Relaxed structures from a DFT study of Au on Ge's site at the perfect screw dislocation in Ge (Fd-3m)

They can include metastable forms and reference structures, such as a clean host or a free molecule. Learned potentials proposed many of the starting structures, and made any amorphous part.

The defect in the dipole's cell (AuGe575, charge +1), relaxed in r2SCAN:
576
Lattice="21.2816 -19.7002 2.0054 20.7081 19.7002 -2.014 0 0 16.0607" pbc="T T T"
Ge 30.178 10.259 -1.015
Ge 27.844 9.49 -0.79
Ge 13.866 6.906 -0.653
Ge 13.87 9.365 -0.719
Ge 25.525 6.23 -0.592
Ge 16.187 10.208 -0.584
Ge 23.178 10.283 -0.576
Ge 16.184 12.67 -0.552
Ge 25.489 13.59 -0.615
Ge 18.557 6.141 -0.488
Ge 20.871 6.985 -0.482
Ge 20.859 9.445 -0.529
Ge 23.168 12.747 -0.522
Ge 18.5 13.509 -0.478
Ge 18.59 3.683 -0.336
Ge 18.474 15.968 -0.343
Ge 20.781 16.821 -0.32
Ge 20.713 19.278 -0.062
Ge 16.451 0.383 -0.019
Ge 23.356 0.447 -0.02
Ge 40.808 0.406 -0.004
Ge 14.193 -0.47 0.058
Ge 5.835 0.471 0.086
Ge 30.086 0.586 0.11
Ge 21.088 -2.865 0.291
Ge 25.765 -3.645 0.442
Ge 14.118 -2.934 0.383
Ge 5.711 2.921 0.377
Ge 36.072 3.628 0.38
Ge 33.758 2.759 0.493
Ge 28.073 -2.772 0.606
Ge 8.043 3.673 0.637
Ge 11.829 -6.291 0.747
Ge 11.838 -3.871 0.671
Ge 8.043 6.154 0.742
Ge 30.447 -6.938 0.905
Ge 31.368 6.991 0.858
Ge 31.369 9.447 0.941
Ge 30.451 -9.417 0.975
Ge 10.356 9.427 1.021
Ge 9.475 -6.981 1.078
Ge 10.356 6.957 1.1
Ge 32.77 -6.157 1.235
Ge 29.021 6.306 1.187
Ge 12.693 10.2 1.241
Ge 32.763 -3.678 1.333
Ge 29.021 3.894 1.254
Ge 26.68 10.288 1.273
Ge 26.675 12.758 1.339
Ge 7.064 -2.774 1.437
Ge 12.754 2.802 1.412
Ge 15.052 6.109 1.402
Ge 24.363 7.006 1.447
Ge 17.362 9.405 1.44
Ge 24.354 9.469 1.414
Ge 15.008 13.488 1.444
Ge 26.718 3.038 1.523
Ge 22.045 6.171 1.532
Ge 17.371 6.945 1.493
Ge 19.679 10.244 1.479
Ge 19.667 12.703 1.523
Ge 21.982 13.545 1.511
Ge 4.749 -3.641 1.557
Ge 35.097 -2.931 1.583
Ge 15.072 3.647 1.557
Ge 10.755 -0.566 1.681
Ge 19.768 2.86 1.706
Ge 22.073 3.712 1.678
Ge 21.949 16.003 1.656
Ge 34.968 -0.482 1.859
Ge 26.776 0.633 1.903
Ge 17.549 -0.45 2.046
Ge 2.288 0.439 1.985
Ge 12.971 0.373 1.973
Ge 19.85 0.407 1.998
Ge 37.291 0.378 1.974
Ge 24.519 -0.359 2.068
Ge 6.974 -0.339 2.117
Ge 20.037 -16.838 2.268
Ge 22.343 -15.983 2.295
Ge 22.279 -3.672 2.335
Ge 17.6 -2.906 2.291
Ge 37.25 2.827 2.341
Ge 22.319 -13.524 2.436
Ge 15.292 -3.749 2.391
Ge 24.604 -2.818 2.408
Ge 4.541 3.741 2.391
Ge 17.658 -12.758 2.472
Ge 24.633 -12.682 2.519
Ge 17.651 -10.295 2.53
Ge 19.971 -9.45 2.492
Ge 19.967 -6.986 2.452
Ge 15.305 -6.206 2.528
Ge 22.286 -6.137 2.471
Ge 15.337 -13.603 2.558
Ge 24.631 -10.22 2.557
Ge 26.953 -6.915 2.646
Ge 10.625 -2.893 2.618
Ge 32.542 3.624 2.621
Ge 12.993 -9.486 2.73
Ge 26.947 -9.377 2.704
Ge 12.992 -7.038 2.741
Ge 30.051 0.523 2.685
Ge 29.267 -3.575 2.785
Ge 9.199 3.01 2.77
Ge 32.542 6.098 2.783
Ge 29.271 -6.082 2.857
Ge 30.178 10.266 3.007
Ge 9.102 0.599 3.052
Ge 30.197 2.922 3.145
Ge 33.975 -7.045 3.238
Ge 8.3 -6.13 3.158
Ge 11.548 6.119 3.177
Ge 8.315 -3.655 3.281
Ge 11.551 3.646 3.322
Ge 27.853 7.014 3.264
Ge 13.863 9.401 3.3
Ge 27.848 9.477 3.259
Ge 31.61 -2.889 3.368
Ge 13.871 6.935 3.367
Ge 16.187 10.218 3.431
Ge 23.173 10.275 3.437
Ge 25.484 13.576 3.387
Ge 18.548 6.133 3.524
Ge 25.532 6.196 3.455
Ge 20.864 6.977 3.529
Ge 20.854 9.437 3.484
Ge 16.178 12.677 3.462
Ge 23.165 12.737 3.489
Ge 18.493 13.518 3.539
Ge 36.276 -3.753 3.583
Ge 3.544 -2.838 3.626
Ge 16.266 2.82 3.623
Ge 25.552 3.731 3.58
Ge 38.584 -2.91 3.686
Ge 23.242 2.895 3.708
Ge 18.578 3.673 3.673
Ge 18.467 15.978 3.675
Ge 20.773 16.826 3.7
Ge 38.525 -0.452 3.923
Au 27.991 -0.359 3.858
Ge 3.377 -0.393 3.981
Ge 21.019 -0.422 4.028
Ge 16.314 0.374 3.999
Ge 23.304 0.441 4.012
Ge 33.918 0.374 3.985
Ge 40.829 0.402 3.982
Ge 20.691 19.281 3.979
Ge 13.993 -0.486 4.106
Ge 5.635 0.459 4.067
Ge 23.518 -16.807 4.275
Ge 18.858 -16.025 4.309
Ge 18.768 -3.729 4.315
Ge 21.076 -2.876 4.3
Ge 31.675 -0.555 4.254
Ge 14.114 -2.935 4.396
Ge 5.71 2.923 4.395
Ge 36.059 3.646 4.41
Ge 18.831 -13.564 4.458
Ge 25.805 -13.501 4.528
Ge 21.148 -12.718 4.453
Ge 21.14 -10.256 4.501
Ge 23.46 -9.413 4.55
Ge 16.475 -7.028 4.523
Ge 23.457 -6.948 4.506
Ge 18.79 -6.188 4.451
Ge 25.809 -3.631 4.481
Ge 33.738 2.799 4.549
Ge 14.163 -12.792 4.614
Ge 16.478 -9.489 4.553
Ge 25.78 -6.107 4.618
Ge 11.78 -3.686 4.648
Ge 28.125 -12.685 4.707
Ge 14.162 -10.334 4.687
Ge 28.126 -10.226 4.726
Ge 11.782 -6.166 4.749
Ge 7.989 3.859 4.692
Ge 28.118 -2.729 4.757
Ge 7.999 6.28 4.774
Ge 30.459 -6.977 4.912
Ge 31.351 6.93 4.861
Ge 31.352 9.402 4.948
Ge 30.453 -9.443 4.979
Ge 10.362 9.432 5.039
Ge 9.467 -6.967 5.106
Ge 10.353 6.969 5.109
Ge 32.814 -6.292 5.234
Ge 29.04 6.102 5.206
Ge 32.827 -3.871 5.306
Ge 29.045 3.601 5.285
Ge 12.692 10.21 5.286
Ge 26.662 10.31 5.285
Ge 7.074 -2.817 5.418
Ge 15.049 6.093 5.414
Ge 24.347 9.47 5.43
Ge 26.658 12.768 5.358
Ge 12.763 2.763 5.458
Ge 26.732 2.793 5.55
Ge 22.035 6.171 5.547
Ge 17.369 6.939 5.508
Ge 24.351 7.007 5.461
Ge 17.361 9.402 5.453
Ge 19.68 10.243 5.492
Ge 19.671 12.705 5.533
Ge 15.011 13.487 5.467
Ge 21.989 13.548 5.522
Ge 4.755 -3.662 5.558
Ge 35.105 -2.939 5.594
Ge 15.08 3.625 5.575
Ge 9.07 0.552 5.696
Ge 19.755 2.859 5.716
Ge 22.06 3.712 5.689
Ge 21.959 16.01 5.666
Ge 35.151 -0.475 5.902
Ge 26.746 0.293 5.909
Ge 17.543 -0.456 6.009
Ge 6.855 -0.388 5.981
Ge 19.827 0.404 5.981
Ge 37.418 0.377 5.986
Ge 24.429 -0.424 6.065
Ge 12.854 0.328 6.136
Ge 2.284 0.436 6.051
Ge 20.04 -16.844 6.276
Ge 22.347 -15.995 6.305
Ge 22.231 -3.71 6.346
Ge 17.589 -2.911 6.297
Ge 37.268 2.82 6.345
Ge 22.322 -13.535 6.449
Ge 15.283 -3.759 6.409
Ge 24.536 -2.87 6.405
Ge 4.537 3.739 6.404
Ge 17.653 -12.757 6.491
Ge 24.636 -12.695 6.533
Ge 17.645 -10.298 6.547
Ge 19.962 -9.459 6.509
Ge 19.95 -7.003 6.47
Ge 15.298 -6.219 6.535
Ge 22.263 -6.164 6.487
Ge 15.335 -13.595 6.587
Ge 24.627 -10.236 6.572
Ge 9.2 2.877 6.639
Ge 12.975 -9.504 6.714
Ge 26.952 -9.428 6.715
Ge 12.976 -7.041 6.705
Ge 26.948 -6.964 6.66
Ge 32.501 3.63 6.686
Ge 29.294 -3.729 6.767
Ge 10.627 -3.019 6.78
Ge 32.522 6.106 6.813
Ge 29.279 -6.185 6.877
Ge 31.692 -0.623 6.931
Ge 30.172 10.242 7.012
Ge 10.726 -0.61 7.069
Ge 8.278 -6.127 7.183
Ge 31.629 -3.033 7.241
Ge 11.528 6.111 7.186
Ge 27.842 7.001 7.216
Ge 27.84 9.461 7.235
Ge 33.974 -7.033 7.302
Ge 8.276 -3.656 7.33
Ge 30.189 2.857 7.34
Ge 11.511 3.637 7.306
Ge 13.87 9.363 7.309
Ge 25.536 6.153 7.433
Ge 13.866 6.904 7.376
Ge 16.186 10.208 7.446
Ge 25.487 13.59 7.414
Ge 18.554 6.14 7.542
Ge 20.868 6.984 7.547
Ge 20.856 9.445 7.501
Ge 23.175 10.284 7.452
Ge 16.184 12.67 7.477
Ge 23.167 12.748 7.507
Ge 36.277 -3.755 7.597
Ge 3.565 -2.841 7.631
Ge 16.282 2.827 7.65
Ge 25.551 3.674 7.564
Ge 18.499 13.51 7.552
Ge 38.58 -2.909 7.711
Ge 23.229 2.878 7.71
Ge 18.586 3.682 7.692
Ge 18.475 15.969 7.686
Ge 20.781 16.824 7.709
Ge 33.828 0.319 7.861
Ge 38.521 -0.454 7.983
Ge 3.517 -0.391 8.003
Ge 20.953 -0.43 8.038
Ge 27.822 -0.43 8.047
Ge 16.45 0.381 8.007
Ge 23.239 0.427 8.013
Ge 40.805 0.406 8.019
Ge 20.712 19.28 7.962
Ge 14.192 -0.471 8.086
Ge 5.836 0.471 8.117
Ge 23.511 -16.806 8.3
Ge 18.866 -16.022 8.319
Ge 18.75 -3.731 8.33
Ge 21.054 -2.883 8.314
Ge 30.035 0.538 8.296
Ge 14.115 -2.937 8.413
Ge 5.711 2.92 8.408
Ge 36.068 3.623 8.415
Ge 18.835 -13.565 8.47
Ge 21.149 -12.722 8.464
Ge 21.137 -10.264 8.514
Ge 16.46 -7.031 8.541
Ge 23.446 -6.967 8.517
Ge 18.775 -6.19 8.466
Ge 25.749 -3.673 8.471
Ge 33.754 2.755 8.533
Ge 25.805 -13.503 8.553
Ge 14.144 -12.778 8.635
Ge 16.468 -9.491 8.57
Ge 23.454 -9.425 8.564
Ge 25.765 -6.133 8.622
Ge 14.142 -10.309 8.702
Ge 11.836 -3.876 8.7
Ge 28.077 -2.845 8.651
Ge 8.044 3.67 8.668
Ge 28.119 -12.671 8.775
Ge 28.124 -10.218 8.774
Ge 11.825 -6.298 8.776
Ge 8.043 6.149 8.776
Ge 30.469 -6.996 8.942
Ge 31.351 6.967 8.89
Ge 30.463 -9.457 9.008
Ge 31.358 9.429 8.971
Ge 9.471 -6.993 9.106
Ge 10.358 6.947 9.136
Ge 10.36 9.413 9.063
Ge 28.999 6.269 9.22
Ge 32.78 -6.178 9.265
Ge 28.986 3.847 9.288
Ge 12.696 10.19 9.274
Ge 26.68 10.282 9.293
Ge 32.787 -3.699 9.361
Ge 12.753 2.803 9.444
Ge 15.051 6.109 9.433
Ge 24.357 9.457 9.431
Ge 26.675 12.754 9.364
Ge 7.064 -2.774 9.467
Ge 17.371 6.944 9.524
Ge 24.366 6.989 9.457
Ge 17.36 9.404 9.471
Ge 19.678 10.245 9.51
Ge 15.012 13.484 9.476
Ge 21.979 13.548 9.539
Ge 4.748 -3.64 9.587
Ge 35.112 -2.937 9.614
Ge 26.711 2.902 9.595
Ge 15.072 3.646 9.589
Ge 22.044 6.165 9.558
Ge 19.665 12.704 9.554
Ge 10.758 -0.567 9.712
Ge 19.761 2.856 9.734
Ge 22.068 3.705 9.706
Ge 21.947 16.006 9.686
Ge 34.991 -0.486 9.883
Ge 2.287 0.44 10.012
Ge 12.975 0.372 10.005
Ge 19.823 0.404 10.038
Ge 26.626 0.442 9.96
Ge 37.307 0.376 9.998
Ge 17.53 -0.454 10.083
Ge 24.37 -0.406 10.056
Ge 6.973 -0.339 10.148
Ge 20.035 -16.839 10.295
Ge 22.341 -15.984 10.324
Ge 17.592 -2.911 10.324
Ge 15.285 -3.754 10.423
Ge 22.234 -3.703 10.355
Ge 24.539 -2.852 10.409
Ge 37.257 2.825 10.37
Ge 4.541 3.741 10.421
Ge 22.316 -13.526 10.466
Ge 17.652 -12.766 10.503
Ge 24.631 -12.687 10.549
Ge 19.961 -9.462 10.521
Ge 19.951 -7.003 10.481
Ge 22.265 -6.16 10.498
Ge 15.332 -13.608 10.59
Ge 17.644 -10.304 10.56
Ge 24.63 -10.226 10.587
Ge 15.298 -6.212 10.56
Ge 10.627 -2.895 10.648
Ge 26.946 -9.385 10.734
Ge 26.953 -6.927 10.675
Ge 32.549 3.643 10.665
Ge 12.984 -9.498 10.761
Ge 12.986 -7.046 10.772
Ge 29.312 -3.667 10.772
Ge 9.2 3.008 10.802
Ge 32.547 6.113 10.818
Ge 29.292 -6.138 10.877
Ge 30.098 0.588 10.938
Ge 30.178 10.268 11.035
Ge 9.103 0.598 11.084
Ge 8.3 -6.133 11.185
Ge 30.201 3.001 11.207
Ge 11.547 6.118 11.215
Ge 33.982 -7.056 11.271
Ge 8.315 -3.657 11.31
Ge 27.846 7.026 11.286
Ge 13.863 9.4 11.335
Ge 27.846 9.485 11.284
Ge 31.631 -2.91 11.386
Ge 11.551 3.645 11.357
Ge 13.872 6.933 11.401
Ge 25.485 13.575 11.413
Ge 25.527 6.202 11.47
Ge 20.856 9.435 11.511
Ge 16.188 10.216 11.464
Ge 23.174 10.274 11.455
Ge 16.178 12.676 11.497
Ge 23.166 12.737 11.512
Ge 36.282 -3.757 11.618
Ge 25.54 3.744 11.592
Ge 18.549 6.131 11.554
Ge 20.866 6.974 11.559
Ge 18.493 13.518 11.571
Ge 38.589 -2.911 11.718
Ge 3.543 -2.837 11.656
Ge 16.267 2.82 11.656
Ge 23.238 2.892 11.736
Ge 18.58 3.671 11.706
Ge 18.467 15.978 11.709
Ge 20.774 16.826 11.732
Ge 27.978 -0.346 11.896
Ge 38.538 -0.452 11.951
Ge 3.375 -0.392 12.011
Ge 16.316 0.375 12.043
Ge 23.279 0.44 12.044
Ge 33.983 0.377 12.012
Ge 40.837 0.404 12.01
Ge 20.691 19.281 12.012
Ge 13.994 -0.485 12.144
Ge 21.001 -0.422 12.068
Ge 5.633 0.46 12.098
Ge 23.518 -16.806 12.304
Ge 18.861 -16.025 12.34
Ge 18.766 -3.73 12.348
Ge 21.071 -2.877 12.332
Ge 31.775 -0.579 12.279
Ge 14.115 -2.935 12.43
Ge 5.709 2.924 12.425
Ge 36.073 3.65 12.442
Ge 18.832 -13.565 12.488
Ge 21.148 -12.719 12.484
Ge 21.139 -10.258 12.531
Ge 23.453 -6.952 12.53
Ge 18.789 -6.188 12.482
Ge 25.747 -3.64 12.48
Ge 25.804 -13.502 12.559
Ge 14.166 -12.785 12.646
Ge 16.479 -9.486 12.584
Ge 23.458 -9.415 12.579
Ge 16.475 -7.026 12.554
Ge 25.773 -6.108 12.635
Ge 28.062 -2.774 12.61
Ge 33.756 2.805 12.575
Ge 28.125 -12.686 12.738
Ge 14.164 -10.329 12.718
Ge 11.781 -3.685 12.68
Ge 7.989 3.86 12.723
Ge 28.125 -10.228 12.758
Ge 11.783 -6.165 12.779
Ge 7.998 6.281 12.805
Ge 31.362 6.96 12.893
Ge 30.453 -9.446 13.016
Ge 30.464 -6.984 12.952
Ge 31.361 9.426 12.98
Ge 9.468 -6.965 13.135
Ge 10.35 6.975 13.146
Ge 10.357 9.441 13.078
Ge 29.044 6.17 13.242
Ge 32.82 -6.3 13.265
Ge 32.832 -3.881 13.34
Ge 29.043 3.697 13.322
Ge 12.69 10.213 13.32
Ge 26.662 10.318 13.313
Ge 7.075 -2.817 13.446
Ge 15.051 6.093 13.446
Ge 26.659 12.774 13.386
Ge 12.764 2.763 13.49
Ge 17.371 6.937 13.54
Ge 24.348 7.028 13.477
Ge 17.363 9.4 13.484
Ge 24.344 9.483 13.451
Ge 19.683 10.242 13.522
Ge 15.009 13.488 13.501
Ge 4.756 -3.663 13.586
Ge 35.109 -2.938 13.625
Ge 26.717 2.932 13.599
Ge 15.081 3.625 13.609
Ge 22.04 6.174 13.577
Ge 19.673 12.703 13.563
Ge 21.991 13.545 13.551
Ge 9.069 0.552 13.727
Ge 22.066 3.713 13.722
Ge 21.961 16.008 13.696
Ge 19.761 2.86 13.75
Ge 35.193 -0.473 13.932
Ge 26.827 0.486 13.901
Ge 6.853 -0.388 14.01
Ge 24.519 -0.381 14.048
Ge 19.846 0.407 14.033
Ge 37.449 0.379 14.021
Ge 17.556 -0.452 14.055
Ge 2.284 0.437 14.083
Ge 12.853 0.329 14.171
Ge 20.045 -16.842 14.307
Ge 22.351 -15.991 14.336
Ge 17.598 -2.907 14.333
Ge 15.29 -3.753 14.443
Ge 22.256 -3.683 14.375
Ge 24.567 -2.828 14.434
Ge 37.28 2.823 14.376
Ge 4.538 3.743 14.435
Ge 22.325 -13.531 14.479
Ge 17.661 -12.75 14.521
Ge 19.97 -9.448 14.539
Ge 19.963 -6.989 14.5
Ge 22.28 -6.143 14.515
Ge 15.344 -13.589 14.617
Ge 24.639 -12.688 14.563
Ge 17.653 -10.29 14.577
Ge 24.631 -10.229 14.601
Ge 15.305 -6.212 14.567
Ge 12.983 -9.49 14.745
Ge 26.955 -9.411 14.741
Ge 12.982 -7.029 14.736
Ge 26.949 -6.944 14.682
Ge 9.199 2.877 14.669
Ge 32.522 3.657 14.703
Ge 29.262 -3.642 14.751
Ge 10.627 -3.018 14.811
Ge 32.536 6.129 14.84
Ge 29.268 -6.118 14.881
Ge 31.743 -0.616 14.888
Ge 10.724 -0.609 15.101
Ge 8.279 -6.124 15.212
Ge 11.528 6.112 15.216
Ge 33.97 -7.03 15.339
Ge 31.62 -3.015 15.255
Ge 30.205 2.926 15.339
Ge 11.511 3.637 15.338
Ge 27.844 7.041 15.256
Ge 8.276 -3.654 15.36
Ge 36.272 -3.754 15.632
Ge 25.532 3.784 15.581
Ge 38.577 -2.908 15.746
Ge 3.566 -2.842 15.661
Ge 16.285 2.829 15.681
Ge 23.246 2.9 15.747
Ge 33.85 0.326 15.875
Ge 38.525 -0.454 16.025
Ge 3.517 -0.392 16.034
Ge 27.858 -0.348 16.028
Ge 21.032 -0.411 16.078
Ge 23.512 -16.804 16.331
Ge 18.874 -16.017 16.35
Ge 18.775 -3.716 16.363
Ge 18.841 -13.559 16.501
Ge 21.154 -12.715 16.495
Ge 21.145 -10.255 16.545
Ge 23.457 -6.951 16.547
Ge 18.791 -6.176 16.497
Ge 25.807 -13.498 16.583
Ge 16.479 -9.479 16.6
Ge 23.461 -9.412 16.593
Ge 16.474 -7.019 16.571
Ge 25.776 -6.111 16.65
Ge 14.158 -12.763 16.663
Ge 14.153 -10.295 16.732
Ge 28.12 -12.661 16.804
Ge 28.122 -10.205 16.801
